Compound, Space group, Case, Functional, Remark, Result
monoclinic Pb₃Sn₂S₃Se₂, Cm, -, HSE06, -, calculated max. energy gap near EF 0.338 eV; calculated gap between the highest occupied and lowest unoccupied levels 0.338 eV
rhombohedral CsTlBr₂, R3̄m, "Te dopant on a Br site, 1 in 14", HSE06, -, calculated max. energy gap near EF 2.481 eV; calculated gap between the highest occupied and lowest unoccupied levels 0.680 eV; net magnetic moment of the simulation cell (spin only) 1 Bohr magnetons; maximum local spin moment 0.491 Bohr magnetons
rhombohedral sodium hexafluorobismuthate, R3̄, -, HSE06, doubtful, calculated max. energy gap near EF 5.368 eV
thortveitite (scandium disilicate), -, "Br dopant on an O site (site 3 of 3), 1 in 21", GW (G0W0@r2SCAN), -, calculated max. energy gap near EF 5.326 eV; calculated gap between the highest occupied and lowest unoccupied levels 1.567 eV